We ran r2SCAN+rVV10 on rock-salt GaN co-doped with 4.17 at.% Sr and 4.17 at.% Sn (cation basis) (unstressed, disorder represented by a single Ga44Sr2Sn2N48 quasirandom cell) and found that its effective coordination number of N is 5.6 and its average bond distance of N to its bonded neighbors is 2.117 Å. When Zn-Zr co-doped h-BN-like GaN (8.33% Zn, 8.33% Zr of cation sites), constrained to be planar (film constrained in plane to the (0001) net of the wurtzite phase, equibiaxial strain +2%, alloy modeled by one Ga40Zn4Zr4N48 SQS) is calculated with r2SCAN+rVV10, the effective coordination number of N is 3.3 and the average bond distance of N to its bonded neighbors is 1.918 Å.